MgSc2RuC in P4/mmm, point defect Mg(i)^{0}, 30-atom cell by r2SCAN+SOC => electronic DOS in a window of about ±0.4 eV centered on the Fermi energy 0.422 states/eV per atom
Mg2InN in P63/mmc by DFT (r2SCAN) => lattice parameter along the a axis 3.212 Å, cell parameter along the c axis 15.22 Å, density 4.334 g/cm3, mean distance to the closest neighbouring atom 2.392 Å, minimum distance between any two atoms 2.119 Å
Zr2MoRh in P4/mmm by DFT (PBEsol) => electronic DOS in a window of about ±0.4 eV centered on the Fermi energy 0.808 states/eV per atom
Ti13Ni2 in P-1 by r2SCAN+rVV10 (remark: doubtful: it includes the strain energy of another functional's geometry) => ΔH_f -0.08 eV per atom